First-principles data

crystal & symmetry & method & result \\
\hline
tetragonal Pb$_6$BP$_5$O$_{20}$ & P-4 & r²SCAN & electrons per atom (filled shells, Pb 6s) 1.9; band centre from the valence band top (filled shells, Pb 6s) -4.88 eV; electrons per atom (filled shells, Pb 6p) 0.8; band centre from the valence band top (filled shells, Pb 6p) -3.55 eV; electrons per atom (filled shells, B 2p) 1.1; band centre from the valence band top (filled shells, B 2p) -7.49 eV \\
monoclinic AlYSrSe$_4$ & P2$_1$/m & r2SCAN+rVV10 & electrons per atom (filled shells, Y 4d) 1.7; electrons per atom (filled shells, Al 3p) 1.8; electrons per atom (filled shells, Se 4p) 4.9; band centre from the valence band top (filled shells, Se 4p) -2.30 eV \\
rhombohedral Al$_4$AuPd$_2$Ni & R-3m & r²SCAN & electrons per atom (filled shells, Ni 3d) 9.0; band centre from the Fermi level (filled shells, Ni 3d) -2.12 eV; electrons per atom (filled shells, Pd 4d) 9.4; band centre from the Fermi level (filled shells, Pd 4d) -4.26 eV; electrons per atom (filled shells, Au 5d) 9.6; band centre from the Fermi level (filled shells, Au 5d) -6.24 eV \\
triclinic Mg$_2$Y$_{13}$ & P-1 & r²SCAN & electrons per atom (filled shells, Y 4d) 2.1; band centre from the Fermi level (filled shells, Y 4d) -0.95 eV \\